DFT results

Task: estimate the ωB97X-D3(BJ) result for the reactant adduct in the vapor-phase protolysis step BBr$_{3}$ + (CH$_{3}$)$_{3}$CNH$_{2}$ → BBr$_{2}$NHC(CH$_{3}$)$_{3}$ + HBr (in the singlet electronic state).
Answer: entropy relative to the separated reactants at 298 K and 1 bar -177.5 J/(mol K) and sum of Hirshfeld atomic charges Σq over the fragment from reactant 1 -0.40 e

Q: What does ωB97X-D3(BJ) give for the reactant complex of the gas-phase protolysis TiH2F2 + H2 → TiH3F + HF (singlet)?
A: The entropy relative to the separated reactants at 298 K and 1 bar is -65.3 J/(mol K) and the sum of Hirshfeld atomic charges Σq over the fragment from reactant 1 is -0.06 e.